DFT results

AgZnVO<sub>4</sub> (space group I-4, #82) / r2SCAN / static dielectric constant: 8.0
BaC2O4·2H2O (space group P21/c) / r2SCAN+rVV10 / average on-site harmonic force constant for barium: 107 N/m / average on-site harmonic force constant for hydrogen: 254 N/m / average on-site harmonic force constant for carbon: 863 N/m / average on-site harmonic force constant for oxygen: 451 N/m